Simulation summary

Within DFT (r2SCAN), an O atom (bonded to 2 Ga and 1 Zn; 2.55 Å from the defect) at an O vacancy (charge +2; the missing O was bonded to 1 Ga and 2 Zn; nearest metals Zn at 2.3 Å, Ga at 2.3 Å, Ga at 3.0 Å, Zn at 3.2 Å and Ga at 3.8 Å) in amorphous InGaZnO4 of low density (5.53 g/cm³) (remark: such values missed their lab check; a learned potential made the glass; includes a lasting rearrangement of the glass; the sign means little, as η is near 1) is found to have a ¹⁷O quadrupolar coupling constant C_Q of 4.46 MHz and an asymmetry ηQ of the quadrupole coupling tensor of 0.97.